With r2SCAN+rVV10//rev-vdW-DF2, we obtain for CH2CHCHCH2(ads) on Rh(111) (supercell area of 1.01 nm²) (remark: at best metastable in rev-vdW-DF2; a forced packing, past saturation; the slab's lower magnetic state isn't used) an average chemisorption or physisorption energy per adsorbate at 5.0 per nm², negative if bound of -1.13 eV. With optB88-vdW//rev-vdW-DF2, we obtain for an adlayer of NH3 on Al-terminated θ-CuAl2(001) (1.46 nm² cell) (remark: not checked against measurements; at best metastable in rev-vdW-DF2; the program warned about an electronic state) an average chemisorption or physisorption energy per adsorbate at 6.8 per nm², negative if bound of -0.54 eV. Calculations on adsorbed AlF on the Al/Ir-terminated (110) surface of IrAl (supercell area of 1.02 nm²) with r2SCAN+rVV10//rev-vdW-DF2 (remark: not checked against measurements) yield an average chemisorption or physisorption energy per adsorbate at 11.7 per nm², negative if bound of -3.23 eV. Calculations on C6H6 adlayer on Si-terminated C54-TiSi2(111) (supercell area of 1.36 nm²) with rev-vdW-DF2 (remark: not checked against measurements; the surface itself rearranges; a forced packing, past saturation) yield an average chemisorption or physisorption energy per adsorbate at 4.4 per nm², negative if bound of 1.14 eV. With optB88-vdW//rev-vdW-DF2, we obtain for a layer of adsorbed C6H6 on the Al-terminated γ-TiAl(110) slab (supercell area of 1.83 nm²) (remark: not checked against measurements) an average chemisorption or physisorption energy per adsorbate at 0.5 per nm², negative if bound of -0.56 eV, an average chemisorption or physisorption energy per adsorbate at 1.1 per nm², negative if bound of -0.58 eV, an average chemisorption or physisorption energy per adsorbate at 1.6 per nm², negative if bound of -0.59 eV, an average chemisorption or physisorption energy per adsorbate at 2.2 per nm², negative if bound of -0.61 eV and an average chemisorption or physisorption energy per adsorbate at 2.7 per nm², negative if bound of -0.59 eV. With optB88-vdW//rev-vdW-DF2, we obtain for an adlayer of NO on Si-terminated tetragonal MoSi2(112) (1.24 nm² cell) (remark: not checked against measurements; the surface itself rearranges) an average chemisorption or physisorption energy per adsorbate at 3.2 per nm², negative if bound of -2.73 eV, an average chemisorption or physisorption energy per adsorbate at 4.8 per nm², negative if bound of -2.77 eV and an average chemisorption or physisorption energy per adsorbate at 9.7 per nm², negative if bound of -2.60 eV. With RPBE//rev-vdW-DF2, we obtain for CO(ads) on Ni(111) (supercell area of 0.85 nm²) (remark: not checked against measurements; lies above a mixture of thinner and denser layers in rev-vdW-DF2) an average chemisorption or physisorption energy per adsorbate at 10.6 per nm², negative if bound of -1.20 eV. Calculations on the NH3 adsorbate layer on the Si termination of HfSi(210) (axis convention b < c < a) (supercell area of 1.07 nm²) with optB88-vdW//rev-vdW-DF2 (remark: not checked against measurements) yield an average chemisorption or physisorption energy per adsorbate at 6.5 per nm², negative if bound of -0.81 eV and an average chemisorption or physisorption energy per adsorbate at 7.5 per nm², negative if bound of -0.74 eV. With RPBE//rev-vdW-DF2, we obtain for the AlF adlayer on the Al-terminated Al3Ti(110) surface (supercell area of 1.4 nm²) (remark: not checked against measurements; at best metastable in rev-vdW-DF2) an average chemisorption or physisorption energy per adsorbate at 10.7 per nm², negative if bound of -1.49 eV and an average chemisorption or physisorption energy per adsorbate at 12.9 per nm², negative if bound of -1.35 eV. Calculations on CH3(ads) on W(110) (supercell area of 1.14 nm²) with RPBE//rev-vdW-DF2 yield an average chemisorption or physisorption energy per adsorbate at 0.9 per nm², negative if bound of -2.09 eV, an average chemisorption or physisorption energy per adsorbate at 3.5 per nm², negative if bound of -2.09 eV, an average chemisorption or physisorption energy per adsorbate at 5.3 per nm², negative if bound of -1.97 eV, an average chemisorption or physisorption energy per adsorbate at 7.0 per nm², negative if bound of -1.79 eV, an average chemisorption or physisorption energy per adsorbate at 8.8 per nm², negative if bound of -1.60 eV and an average chemisorption or physisorption energy per adsorbate at 10.5 per nm², negative if bound of -1.34 eV. Calculations on an adlayer of tmeda on Co(0001) (0.85 nm² cell, tmeda: tetramethylethylenediamine) with optB88-vdW//rev-vdW-DF2 (remark: not checked against measurements) yield an average chemisorption or physisorption energy per adsorbate at 1.2 per nm², negative if bound of -1.58 eV and an average chemisorption or physisorption energy per adsorbate at 2.4 per nm², negative if bound of -1.25 eV. With optB88-vdW//rev-vdW-DF2, we obtain for adsorbed NH3 on the Si/Ti-terminated (0001) surface of Ti5Si3 (supercell area of 1.44 nm²) (remark: not checked against measurements; its magnetic state may differ from rev-vdW-DF2's) an average chemisorption or physisorption energy per adsorbate at 6.3 per nm², negative if bound of -0.92 eV.